When one impact of a neutral 14.3 eV Xe atom on bare Pt(111) surface (incidence angle 45° from the surface normal, impact parameters 1.59 and 1.69 Å to two top-layer Pt atoms, slab at 0 K, depth measured from the topmost host atom, positive inward) is calculated with r²SCAN molecular dynamics (remark: one trajectory, not a mean), the Ek(slab) after 303.9 fs is 2.42 eV. When one impact of a neutral 5 eV Ar atom on graphite (0001) (incidence angle 45° from the surface normal, impact parameters 1.47 and 0.92 Å to two top-layer C atoms, slab at 0 K, depth measured from the topmost host atom, positive inward) is calculated with r²SCAN molecular dynamics (remark: the total energy wasn't well conserved; one trajectory, not a mean), the Ek(slab) after 1.3 fs is 0.00 eV, the Ek(slab) after 15.6 fs is 0.01 eV, the Ek(slab) after 28.6 fs is 0.04 eV, the Ek(slab) after 44.2 fs is 0.33 eV, the Ek(slab) after 49.4 fs is 0.59 eV and the Ek(slab) after 62.4 fs is 1.00 eV. We ran r²SCAN molecular dynamics on one impact of a neutral 25 eV Ne atom on GaN(0001), with three Cl for every four top Ga atoms (incidence: normal, impact parameters: 1.42 Å (Cl, 1.8 Å above origin) and 0.16 Å (Ga, 0.1 Å below origin), slab temperature: 0 K, depth origin: topmost host atom, positive downward) (remark: one trajectory, not a mean) and found that its Ek(slab) after 0.8 fs is 0.00 eV, its Ek(slab) after 5 fs is 0.00 eV, its Ek(slab) after 9.3 fs is 0.01 eV, its Ek(slab) after 13.7 fs is 0.26 eV, its Ek(slab) after 18.5 fs is 1.77 eV and its Ek(slab) after 23.5 fs is 3.42 eV. We ran r²SCAN molecular dynamics on one impact of a neutral 25 eV Ar atom on bare (100) face of Si₀.₅Ge₀.₅ reconstructed into a p(2×2) pattern of tilted dimers (normal incidence, impact parameters 0.68 Å to Ge (4.4 Å deep) and 1.25 Å to Si (5.8 Å deep), slab at 0 K, depth measured from the topmost host atom, positive inward) (remark: one trajectory, not a mean) and found that its Ek(slab) after 38.1 fs is 0.64 eV, its Ek(slab) after 45.3 fs is 1.11 eV, its Ek(slab) after 54.7 fs is 5.47 eV, its Ek(slab) after 94 fs is 13.89 eV, its Ek(slab) after 215.2 fs is 6.90 eV and its Ek(slab) after 359.2 fs is 4.15 eV. We ran r²SCAN molecular dynamics on one impact of a neutral 25 eV Ar atom on initially bare Si(100), with buckled dimers (p(2×2)), after adding 13.5 F per nm² (incident along the normal, on a line that passes 0.72 Å from F 1.0 Å above the top and 1.81 Å from Si 0.2 Å below the top, slab at 0 K, depths below the host's highest atom, negative above it) (remark: one trajectory, not a mean) and found that its Ek(slab) after 1.2 fs is 0.00 eV, its Ek(slab) after 7.1 fs is 0.00 eV, its Ek(slab) after 13.1 fs is 0.05 eV, its Ek(slab) after 19.6 fs is 2.08 eV, its Ek(slab) after 21.1 fs is 3.46 eV and its Ek(slab) after 30.2 fs is 11.79 eV. We ran r²SCAN molecular dynamics on one impact of a neutral 15 eV He atom on bare W(100) surface (target at 0 K, bombarded at normal incidence, line of incidence 0.81 Å from W in the surface plane and 1.67 Å from W 1.5 Å beneath it, depth zero at the highest host atom, negative on the vacuum side) (remark: one trajectory, not a mean) and found that its Ek(slab) after 76.4 fs is 0.30 eV. We ran r²SCAN molecular dynamics on one impact of a neutral 25 eV Ar atom on rearranged form of amorphous SiO2 with F (normal incidence, impact parameters 0.56 Å to F (1.4 Å deep) and 0.92 Å to Si (2.3 Å deep), slab at 0 K, depth measured from the topmost host atom, positive inward) (remark: the total energy wasn't well conserved; one trajectory, not a mean; a learned potential made the glass) and found that its Ek(slab) after 1.2 fs is 0.00 eV, its Ek(slab) after 7.1 fs is 0.00 eV, its Ek(slab) after 13.1 fs is 0.07 eV, its Ek(slab) after 19.8 fs is 3.80 eV, its Ek(slab) after 30.8 fs is 15.47 eV and its Ek(slab) after 48 fs is 13.11 eV. We ran r²SCAN molecular dynamics on one impact of a neutral 35 eV Ar atom on bare Cu(111) surface (impact along the surface normal, target point offset 0.1 Å from the highest Cu, initial lateral distances 0.10 Å to top Cu and 1.36 Å to subsurface Cu (2.1 Å deep), substrate temperature 0 K, depths referenced to the highest host atom, positive inward) (remark: one trajectory, not a mean) and found that its Ek(slab) after 38.2 fs is 19.32 eV, its Ek(slab) after 54.9 fs is 22.56 eV, its Ek(slab) after 69.2 fs is 15.06 eV, its Ek(slab) after 83.9 fs is 16.12 eV, its Ek(slab) after 98.6 fs is 12.25 eV and its Ek(slab) after 139.7 fs is 8.74 eV. When one impact of a neutral 25 eV H atom on bare Mo(110) (incident along the normal, aimed at a point 0.1 Å from the highest Mo atom, on a line that passes 0.10 Å from Mo at the top and 1.47 Å from Mo 2.1 Å below the top, slab at 0 K, depths below the host's highest atom, negative above it) is calculated with r²SCAN molecular dynamics (remark: one trajectory, not a mean; leaves out the loss to the electrons, which may be larger), the Ek(slab) after 5.2 fs is 1.02 eV, the Ek(slab) after 6.1 fs is 1.00 eV and the Ek(slab) after 46.4 fs is 0.27 eV. We ran r²SCAN molecular dynamics on one impact of a neutral 25 eV Ar atom on amorphous Si₃N₄ with NH₂ and NH (rearranged configuration) (normal incidence, impact parameters 1.12 Å to N (4.2 Å deep) and 0.41 Å to Si (5.2 Å deep), slab at 0 K, depth measured from the topmost host atom, positive inward) (remark: the total energy wasn't well conserved; one trajectory, not a mean; a learned potential made the glass) and found that its Ek(slab) after 1.2 fs is 0.00 eV, its Ek(slab) after 7.1 fs is 0.00 eV, its Ek(slab) after 13 fs is 0.01 eV, its Ek(slab) after 19 fs is 0.05 eV, its Ek(slab) after 25 fs is 0.09 eV and its Ek(slab) after 31.1 fs is 0.14 eV. We ran r²SCAN molecular dynamics on one impact of a neutral 15 eV Ar atom on fluorinated (-111) surface of monoclinic HfO₂ with 18.3 fluorine atoms per square nanometer (incidence: normal, impact parameters: 1.14 Å (F, 1.0 Å above origin) and 1.30 Å (Hf, 0.5 Å below origin), slab temperature: 0 K, depth origin: topmost host atom, positive downward) (remark: the total energy wasn't well conserved; one trajectory, not a mean) and found that its Ek(slab) after 82.1 fs is 4.36 eV, its Ek(slab) after 127.1 fs is 5.58 eV, its Ek(slab) after 145.1 fs is 5.72 eV, its Ek(slab) after 163.1 fs is 5.84 eV, its Ek(slab) after 199.1 fs is 4.47 eV and its Ek(slab) after 241.1 fs is 5.18 eV. When one impact of a neutral 5 eV H atom on bare Ru(0001) (incident along the normal, aimed at a point 0.1 Å from the highest Ru atom, on a line that passes 0.10 Å from Ru at the top and 1.48 Å from Ru 2.0 Å below the top, slab at 0 K, depths below the host's highest atom, negative above it) is calculated with r²SCAN molecular dynamics (remark: one trajectory, not a mean; leaves out the loss to the electrons, which may be larger), the Ek(slab) after 0.3 fs is 0.00 eV, the Ek(slab) after 2.2 fs is 0.00 eV, the Ek(slab) after 3.9 fs is 0.00 eV, the Ek(slab) after 5.8 fs is 0.04 eV, the Ek(slab) after 6.7 fs is 0.16 eV and the Ek(slab) after 8.5 fs is 0.23 eV.